Computed values

When a freestanding (0001)-oriented film of wurtzite ZnO (P63mc, 6 cation layers thick) (2×2 lateral cell of 36 Å², positive face decorated with OH⁻ and negative face with H⁺, 4 per face per cell) is calculated with r²SCAN+rVV10 (remark: not checked against measurements; unsure, as the film's gap is nearly or fully closed in r2SCAN+rVV10; without spin, though a triplet is lower in r2SCAN+rVV10; includes the effect of the field from its faces' net charge), the surface excess energy per unit area relative to the parent crystal and gaseous H2O at 0 K, averaged over both sides is 1.234 J/m2 and the excess energy over bulk wurtzite (space group P63mc) and isolated H2O at 0 K is 232.0 meV per cation.